* Y2Al [Pnma, No. 62], r2SCAN-relaxed structure, b < a < c: LAK product ρλ of resistivity and mean free path (constant mean free path, along a) 23.2 ×10⁻¹⁶ Ω m², product ρλ of resistivity and mean free path (constant mean free path, along b) 32.4 ×10⁻¹⁶ Ω m², product ρλ of resistivity and mean free path (constant mean free path, along c) 23.3 ×10⁻¹⁶ Ω m², product ρλ of resistivity and mean free path (constant mean free path, from the conductivity's mean over directions) 25.6 ×10⁻¹⁶ Ω m²
* TiAl3 [I4/mmm], Sn migration by the vacancy mechanism, on Al's site, paired with a vacancy of Al: optB86b-vdW on r²SCAN geometries (remark: not checked against measurements; an upper bound; activation energies built on it missed their lab check) migration barrier (within the (001) plane) 0.79 eV, upper bound on the migration barrier (in all three dimensions) 1.40 eV, top of the highest hop in which the guest moves (above the lowest guest-vacancy pair) 0.63 eV
* amorphous mixed oxide of indium, gallium and zinc in the atomic proportions 2:2:1, O atom (bonded to 2 In, 1 Ga and 1 Zn; 3.23 Å from the defect) at interstitial H (charge -1; as a hydroxyl; nearest metals Ga at 2.3 Å, In at 2.6 Å, In at 2.7 Å, Ga at 2.7 Å and In at 2.9 Å): LAK on r²SCAN geometries (remark: such values missed their lab check; a learned potential made the glass; the structure isn't a minimum in HSE06; metals trap two of the electrons, and in HSE06 such forms are almost never as stable as charge +1) quadrupole coupling C_Q of ¹⁷O 2.15 MHz
* fluorinated (001)-oriented m-HfO2 slab with 7.6 bridge-bonded F atoms per nm², F atom (bonded to Hf of the surface) of reacted HF (split into F (on Hf) and H (on O)), adsorption density 0.95 nm⁻²: r²SCAN ΔSCF on r²SCAN+rVV10 geometries (remark: not checked against measurements; one of several forms of this termination; the surface is metastable, as it has a lower form; other products may be lower) core-level F 1s binding-energy shift (relative to F bonded to H in gaseous HF) -4.46 eV, initial-state part of the F 1s shift (relative to F bonded to H in gaseous HF) -0.94 eV, final-state (screening) part of the F 1s shift (relative to F bonded to H in gaseous HF) -3.52 eV
* all-amorphous HfO2-on-InGaZn4O7 stack, Ga atom (bonded to 4 O at 1.82 to 1.92 Å; 7.0 Å into the amorphous InGaZn4O7 from the interface) in a stack: HSE06 (remark: one small model of the interface) intrinsic-atomic-orbital (IAO) charge of Ga (ground state) 0.99 e
* gaseous CoH(CO)4, name: tetracarbonylhydridocobalt: ωB97M-V//ωB97X-D3(BJ) C 2p share of the extra electron's orbital in the rearranged anion 36 %, O 2p share of the extra electron's orbital in the rearranged anion 33 %, H 1s share of the extra electron's orbital in the rearranged anion 10 %, C 2s share of the extra electron's orbital in the rearranged anion 8 %, Co 3d share of the extra electron's orbital in the rearranged anion 8 %, share of the extra electron's orbital in the rearranged anion that lies outside the free atoms' occupied shells 6 %
* Lu+Nb co-substituted ZrO2 with the tetragonal P42/nmc structure (cation-site fractions: 12.5% Lu, 12.5% Nb), fully relaxed, single Zr24Lu4Nb4O64 SQS: r²SCAN (remark: not checked against measurements) mean optical permittivity 5.07
* gaseous Al(C9H19N2)2Cl (C9H19N2 has SMILES CCC(=NC(C)C)[N-]C(C)C), from the crystal with space group C2/c, 2 formula units per primitive cell: rev-vdW-DF2 dipole moment 5.00 D, mean Al-Cl bond length 2.194 Å, mean Al-N bond length 1.975 Å
* non-polar orthorhombic (Pbcn) HfO2 with uncompensated vacancies on 3.12% of the O sites, stress-free, Hf32O62 cell: r²SCAN (remark: not checked against measurements) energy relative to the polar Pca21 phase 50.7 meV per formula unit
* β-Si3N4(0001) with surface densities of 6.0 NH2/nm² and 6.0 NH/nm², etch step ClF3(g) → ClF2 (near the surface, with no covalent bond to it) + F (held as an anion, near the surface but with no covalent bond to it), with none of the surface's bonds parted (the first reaction of ClF3 near the Si-N back bond (to *NH) of (*N)2(*NH)SiF), cell area 1.50 nm²: RPBE//r²SCAN+rVV10 (remark: not checked against measurements) adsorption energy before reaction (negative if bound) 0.03 eV, reaction energy (from the separated reactants to the product) -0.46 eV
* CH4 adsorbed on Ir(211): rev-vdW-DF2 (remark: this method missed its lab check on binding energies) harmonic free energy of adsorption at 10 Pa (200 °C) 0.68 eV, harmonic free energy of adsorption at 10 Pa (300 °C) 0.86 eV, harmonic free energy of adsorption at 10 Pa (400 °C) 1.04 eV
* amorphous Ta2O5 surface bearing 4.7 OH groups per nm², reaction [C4H9S]* + HfCl4 → Cl* + [C4H9S]HfCl3 at a full inhibitor layer of butanethiol (bound by BuSH + OH* → C4H9S* + H2O; 3.1 per nm²), at a gas pressure of 10 Pa, in a 1.27 nm² simulation cell: transition-state theory on HSE06-D3(BJ)//r²SCAN+rVV10 (remark: not checked against measurements; a lower path may exist; from a constrained structure, not a true saddle; one patch of a glass that a learned potential made; the products lie above the transition state; the slab has a lower form; the top may be a constrained point on the way into the layer; with estimated vibrations) log10 of the rate constant of the reaction from the adsorbed state in s⁻¹ (250 °C) 1.2